First-principles data

MACE-MPA-0 (machine-learned potential) gives In₂B₂As₃Sb (Cm) (remark: doubtful: it relaxed to a cell whose proportions differ from the given one's by over 8%) a shear modulus (VRH average) of 17.17 GPa, an aggregate Young's modulus Y (VRH) of 46.93 GPa, a ν_VRH of 0.366, a Vickers hardness (empirical model) of 2.593 GPa, a polycrystalline P-wave velocity of 3.766 km/s and a polycrystalline transverse sound velocity of 1.729 km/s.

hybrid DFT (HSE06) predicts that the (10-10) surface of RhIn2 (P-62m) (12.8 Å film) has a work function of 4.03 eV.